Simulation summary

KCd(CO3)F (P-6c2) | r²SCAN | hole mass (in the ab plane): 7.6 m_e | hole mass (along c): 4.5 m_e
LiH2SI (Pmma) | r2SCAN+rVV10 | hole mass (along b): 1.0 m_e | hole mass (along a): 1.2 m_e | hole mass (along c): 2.6 m_e